DFT results

Calculations on Ti4RhPd (space group P4/mmm) with GGA-PBEsol yield an elastic constant C33 of 203.8 GPa, an elastic constant C44 of 96.38 GPa, a Drude plasma energy (mean over directions) of 3.816 eV, a Drude plasma energy (in the basal plane) of 4.203 eV, a Drude plasma energy (along c) of 2.892 eV and a resistivity times mean free path, ρλ (mean over directions) of 12.90 10⁻¹⁶ Ω m².

With r²SCAN, we obtain for BaCdAsH (space group P4/nmm) an elastic constant C33 of 42.77 GPa, an elastic constant C44 of 29.45 GPa, a Poisson's ratio (Hill average) of 0.240, a longitudinal speed of sound in a polycrystal of 3.564 km/s, a transverse speed of sound in a polycrystal of 2.085 km/s and an elastic Debye temperature of 240.9 K.

With GGA-PBEsol, we obtain for ordered Sr1.5Ca0.5Li (space group P4/mmm) an elastic constant C33 of 18.93 GPa, an elastic constant C44 of 12.98 GPa, a Drude plasma energy (mean over directions) of 3.408 eV, a Drude plasma energy (in the basal plane) of 3.428 eV, a Drude plasma energy (along c) of 3.367 eV and a resistivity times mean free path, ρλ (mean over directions) of 18.93 10⁻¹⁶ Ω m².

Calculations on RbAgSiF6 (space group P312) with GGA-PBEsol yield an elastic constant C33 of 22.70 GPa, an elastic constant C44 of 9.86 GPa, a Poisson's ratio (Hill average) of 0.353, a longitudinal speed of sound in a polycrystal of 3.180 km/s, a transverse speed of sound in a polycrystal of 1.516 km/s and an elastic Debye temperature of 196.1 K.